Computed values

We ran HSE06@PBE on B2AsSb [P-4m2] (+2.4% biaxial strain in the (001) plane) and found that its calculated smallest direct gap is 1.094 eV.